Computed values

With HSE06 ΔSCF on r2SCAN geometries, we obtain for a Zn atom (with a share of the trapped electrons; neighbours O at 2.01, 2.01 and 2.06 Å; nearest metal Ga at 2.51 Å; 1.76 Å from the defect) at an O vacancy (charge 0; the missing O was bonded to 1 In, 2 Ga and 1 Zn; nearest metals Ga at 1.7 Å, Zn at 1.8 Å, In at 2.4 Å, Ga at 2.5 Å and Ga at 3.4 Å) in low-density amorphous InGaZnO4 (5.53 g/cm³) (remark: not checked against measurements; a learned potential made the glass) a XPS chemical shift ΔE_b of the Zn 2p level relative to its mean in the defect-free film of -0.24 eV.
With HSE06 (partly with r2SCAN force constants) + T-matrix and Boltzmann transport, we obtain for Mg on Si's site in β-Si3N4 (P63/m) (charge -2, no free-carrier scattering, 1e20 defects/cm³, 300 K, relaxation-time approximation) (remark: the same calculation in r2SCAN missed its lab check on dopants that give free carriers; the defect's scattering is probably a little low; this method makes the pure crystal's conductivity far too high) a phonon frequency at 50% thermal conductivity accumulation of 3.4 THz and a phonon MFP Λ at κ_cum/κ_L = 50% of 450 nm.
Calculations on an ordered monolayer of the phosphonic acid C12H27O3P (R-PO(OH)2 → RPO3* + H2, R = dodecyl) on bare Ru(0001) (4.54 molecules per nm², 2 per cell) with optB88-vdW on rev-vdW-DF2 geometries (remark: this kind of calculation missed its lab check; such changes were mostly too negative; noisy by about 0.05 eV) yield a change in work function after coating (Δφ) of -1.16 eV.
With r2SCAN + T-matrix, we obtain for a substitutional Bi impurity at the Al site in aluminum nitride (AlN) (q = +2) (remark: not checked against measurements; the defect's scattering is probably a little low; a weak resonance can come from the cell's size) a resonant frequency of phonon–defect scattering of 3.0 THz.
With scalar-relativistic r2SCAN, we obtain for an isolated pair of neutral Ti and Lu atoms (lowest electronic state found, relative to the separate atoms) (remark: not checked against measurements) an interatomic potential at 0.7 Å of 609.3 eV, an interatomic potential at 0.8 Å of 353.3 eV and an interatomic potential at 0.9 Å of 208.8 eV.
With RPBE//rev-vdW-DF2, we obtain for SiH2Br/Mo(321) (remark: the same calculation in rev-vdW-DF2 missed its lab check) an energy of formation from SiH4(g), HBr(g) and H2(g) of -2.38 eV.
With PBEsol on HSE06 geometries, we obtain for the Zn-As pair (Zn_Si–As_Si) in silicon (Si) (charge +1, spin 1, about C3v symmetry, nucleus: Si with 4 Si at 2.36 to 2.37 Å, 5.94 Å from the atom with the most spin, mean of 6 alike) (remark: the ground state is unsure; probably depends on the cell's size) a net spin within the atom's Voronoi cell of 0.027 electrons.
With RPBE//r2SCAN+rVV10, we obtain for the reaction Hf* + 4 F* + 3 SiI4(g) → Hf vacancy + HfFI3(g) + 3 SiFI3(g) at a top Hf atom (originally bonded to 5 F and 1 O) on amorphous HfO2 with 6.7 F per nm² (1.19 nm² cell) (remark: r2SCAN+rVV10 missed its lab check on which materials etch; one patch of a glass that a learned potential made; the surface is metastable, as it has a lower form) a ΔE_overall per atom removed of 1.17 eV.
Calculations on a freestanding (001)-oriented monoclinic Hf0.5Zr0.5O2 (P21/c) thin film with a thickness of 6 cation layers (layered Hf/Zr ordering, 2 adsorbed H2O per face, 27 Å² surface cell) with HSE06 on r2SCAN+rVV10 geometries (remark: not checked against measurements; sensitive to the arrangement of H) yield an unsigned vacuum potential jump ΔV_vac between opposite faces of 0.25 eV and a ΔIP vs. bare film (bulk VBM reference, mean of both surfaces) of -1.35 eV.
With HSE06, we obtain for a Si atom (bonded to 4 Si at 2.35 to 2.36 Å; 2.1 Å into the Si from the interface) in a stack of pseudomorphic Ge on Si(001) (remark: one small model of the interface) a ground-state IAO charge of Si of 0.00 e.
Calculations on the Si(OSiH3)3-OH + 2 HF reaction (aqueous, Si-O cleavage, SiO2 cluster model) (associative reaction path, 1 M etchant as a preformed complex, 3 added explicit waters) with ωB97M-V/SMD//B3LYP-D4 (remark: this method missed its lab check) yield an electronic energy of the pre-reaction complex with respect to the separated reactants of -33.6 kJ/mol, a ΔE_elec of TS1 (Si-F formation) vs. separated reactants of -15.4 kJ/mol, an E_el(INT1, adduct) − E_el(separated reactants) of -28.3 kJ/mol, an electronic energy change from the isolated reactants to transition state 2 (2 transfers of hydrogen) of -15.6 kJ/mol, an electronic energy of the second intermediate (adduct) relative to the isolated reactants of -48.4 kJ/mol and an electronic energy change from the separated reactants to transition state 3 (Si-O bond dissociation) of -36.9 kJ/mol.
With r2SCAN with spin–orbit coupling, we obtain for CaAu5 (F-43m, #216) (DFT-r2SCAN optimised crystal structure) a ρ₀ × λ, isotropic constant electron mean free path of 19.9 ×10⁻¹⁶ Ω m².
With transition-state theory on HSE06-D3(BJ)//r2SCAN+rVV10, we obtain for the etch step *Ti + *OH + HCl(g) → *Ti-Cl + H2O(g) (HCl turning OH into H2O; once the site has reacted with 1 HCl) on clean (101) surface of anatase TiO2 (surface unit cell of 1.16 nm²) (remark: not checked against measurements; the barrier may be largely the molecule's release from another site; the products lie above the transition state) a log10 of the reaction rate per free site (s⁻¹) from the gas at 1 Torr and 250 °C of 4.3, a log10 of the reaction rate per free site (s⁻¹) from the gas at 1 Torr and 600 °C of 3.7, a common logarithm of the elementary-step rate constant in s⁻¹ at 25 °C, referenced to the adsorbed state of 4.0, a common logarithm of the elementary-step rate constant in s⁻¹ at 250 °C, referenced to the adsorbed state of 7.9 and a common logarithm of the elementary-step rate constant in s⁻¹ at 600 °C, referenced to the adsorbed state of 9.9.
With RPBE at r2SCAN's lattice, we obtain for the H-vacancy pair (H_i–V_C) in 4H-silicon carbide (4H polytype, charge -1, C1 symmetry, local vibrational mode: the highest of 2, an asymmetric Si-H-Si stretch) (remark: rough, as the stretch pulls hard on its neighbours) a harmonic mode frequency ω at a supercell size of 96 sites of 1608 cm⁻¹.
With r2SCAN on rescaled PBEsol geometries, we obtain for a freestanding 0.8-nm-thick (110)-oriented thin film of cobalt aluminide (CoAl) (Pm-3m, #221) (4-atomic-layer slab, ordered O adsorption on the top side at a coverage of 8.9 × 10¹⁴ atoms/cm², conduction along [001] at 300 K) (remark: not checked against measurements) a width-normalized ballistic conductance at ΔE_F = -0.2 eV of 7.99 G₀/nm, a width-normalized ballistic conductance at ΔE_F = -0.1 eV of 9.45 G₀/nm, a width-normalized ballistic conductance at ΔE_F = +0.1 eV of 9.24 G₀/nm and a width-normalized ballistic conductance at ΔE_F = +0.2 eV of 8.61 G₀/nm.
Calculations on an O atom (bonded to 2 Ga and 1 Zn; 3.09 Å from the defect) at an O vacancy holding one H (charge -1; as H on metal; the missing O was bonded to 1 Ga and 2 Zn; nearest metals Zn at 2.0 Å, Zn at 2.0 Å, Ga at 2.1 Å, In at 2.6 Å and Ga at 3.3 Å) in amorphous In-Ga-Zn-O (In:Ga:Zn = 5:1:3) with LAK on r2SCAN geometries (remark: such values missed their lab check; a learned potential made the glass; metals trap two of the electrons, and in HSE06 such forms are almost never as stable as charge +1) yield a ¹⁷O quadrupole coupling constant (C_Q) of 5.46 MHz.
Calculations on the reaction O-H* + Mo(MeCp)(CO)2(NO) → O-Mo(CO)2(NO)* + MeCpH (Mo(MeCp)(CO)2(NO) = dicarbonyl(methylcyclopentadienyl)(nitrosyl)molybdenum) at a full inhibitor layer of acetylacetone (enol) (bound by Hacac + OH* → C5H7O2* + H2O; 3.6 per nm²), less one molecule per cell, on amorphous Al2O3 film surface with an areal OH density of 7.2/nm² (1.11 nm² supercell, gas pressure 10 Pa) with transition-state theory on optB88-vdW//r2SCAN+rVV10 (remark: not checked against measurements; one patch of a glass that a learned potential made; the slab has a lower form; with estimated vibrations) yield an Arrhenius parameter E_a for the rate constant from the adsorbed state at 250 °C of 1.71 eV, a log10 of the first-order rate constant for reaction of the adsorbed species, in s⁻¹, at 250 °C of -4.7, a log10(k_rev/s⁻¹) at 250 °C of 7.4 and a log10 of the reaction probability per impingement at T = 250 °C of -15.4.
Calculations on Ni2ScAl (Fm-3m) (r2SCAN structure) with LAK yield a ⟨v_F⟩ of 5.14 ×10⁵ m/s.
Calculations on interstitial hydrogen in amorphous indium gallium zinc oxide (In:Ga:Zn = 2:2:1) (N = 168 atoms, sample 6, E_F − E_CBM = 0, with respect to ½H2) with HSE06 (remark: a learned potential made the glass; not checked against measurements) yield a formation energy E^f[X^q] of the lowest-energy site, q = +1 of -1.11 eV and an energy of formation at the most favourable site (charge -1, only the hydride included at -1) of 0.48 eV.
With HSE06 on r2SCAN geometries, we obtain for 3C-SiC (F-43m) with Sb on 1.56% of the C sites (7.6×10²⁰ cm⁻³) (periodic array of neutral dopants, at the undoped r2SCAN lattice, no spin-orbit coupling) (remark: not checked against measurements) a band velocity at the Fermi surface normalized to the undoped band's (corrected for the dopant array's band folding) of 1.02, a spectral weight of the band crossing E_F after unfolding of 85 %, a Sb band character at E_F of 3.5 % and a projected weight of the undoped band on the atom to be replaced, at the Fermi surface of 0.4 %.
With r2SCAN with semicore states, we obtain for an In atom (bonded to 5 O at 2.06 to 2.25 Å) in amorphous In-Ga-Zn-O (In:Ga:Zn = 4:1:1) (defect-free, melt-quenched sample 2) (remark: such values missed their lab check, which had only other elements; a learned potential made the glass) a ¹¹⁵In quadrupolar coupling constant C_Q of -78 MHz.
With r2SCAN, we obtain for an In atom (with a share of the trapped electrons; neighbours O at 2.01, 2.10 and 2.22 Å; nearest metal Ga at 2.49 Å; 2.19 Å from the defect) at an O vacancy (charge 0; the missing O was bonded to 1 In and 2 Ga; nearest metals Ga at 1.6 Å, Ga at 1.8 Å, In at 2.2 Å, Ga at 3.2 Å and Ga at 3.5 Å) in amorphous ternary oxide containing indium and gallium in a mole ratio of 1 to 2 (remark: a learned potential made the glass) an excess s-electron population in the atomic sphere over that of the same atom in the absence of the defect of 0.17.
With r2SCAN-D4//ωB97X-D3(BJ), we obtain for the gas-phase dissociative electron attachment e⁻ + BiPh → Bi + Ph⁻ (remark: not checked against measurements) a thermodynamic threshold energy at 0 K of 1.28 eV.
Calculations on a shorted capacitor of polar (Pca21) Hf0.5Zr0.5O2 (001) between Ti-ended TiN(111) electrodes (8 cation planes thick, ordered alloy, rock-salt TiN strained to fit the film, abrupt single-domain model, polarization counted from cubic fluorite, with 1 O added for each outermost cation at its top interface, polarized toward the top interface) with TASK on r2SCAN+rVV10 geometries (remark: not checked against measurements; a band edge is near the Fermi level in r2SCAN+rVV10, so carriers may spill into the film; the reference film became distorted at an interface) yield an n-type Schottky barrier shift at the top interface with respect to the stoichiometric case of -0.28 eV.